Calculated properties

At the GGA-PBEsol level, potassium rubidium erbium iodide (K2RbErI6) (space group R3, no. 146) shows a maximum atom-resolved spin moment of 2.721 Bohr magnetons.
According to PET-OMAD-S (machine-learned potential), barium rhodium niobium oxide (Ba2RhNbO6) (space group Fm-3m, no. 225) has a bulk modulus B_0 of 172 GPa.
At the GGA-PBEsol level, tantalum nickel silicide (TaNi2Si2) (space group I4/mmm, no. 139) (remark: without LO-TO splitting) shows a highest phonon wavenumber at q = 0 (without LO–TO splitting) of 562 cm^-1.
According to HSE, Hf2GeN (space group P63/mmc) (on the lattice of Ti2GeN) has a theoretical electronic band gap of 0.0 eV.